Simulation summary

With r2SCAN+rVV10, we obtain for Ti3SnH (Pm-3m, No. 221) (remark: the magnetic order is undecided) a net moment of 0.00 μB/atom.

With HSE06+D3, we obtain for TaICl (F-43m) a net moment of 0.00 μB/atom.

Calculations on K3BP2 (Immm) with r2SCAN+rVV10 yield a net moment of 0.00 μB/atom.

Calculations on TmAlO3 (P63/mmc) with r²SCAN (remark: 4f moments left out) yield a net moment of 0.00 μB/atom.

Calculations on Co2P (Fm-3m, No. 225) with GGA-PBE yield a net moment of 0.00 μB/atom.

With r²SCAN, we obtain for HfSb2 (Pnnm, No. 58) a net moment of 0.00 μB/atom.

Calculations on Ca3Ti2Ta2N8 (C2/m, No. 12) with r²SCAN yield a net moment of 0.00 μB/atom.

With r2SCAN+rVV10, we obtain for AgPaTe3 (Cm) (remark: the magnetic order is undecided) a net moment of 0.00 μB/atom.

Calculations on Ni31Ge6Si6 (P3, No. 143) with r²SCAN yield a net moment of 0.00 μB/atom.

With r2SCAN+rVV10, we obtain for Li3PO4 (P6_3mc, No. 186) a net moment of 0.00 μB/atom.

Calculations on SrBeF4 (I4_1/amd, No. 141) with r²SCAN yield a net moment of 0.00 μB/atom.

With r²SCAN, we obtain for GdNiIn (P-62m, No. 189) a net moment of 2.49 μB/atom.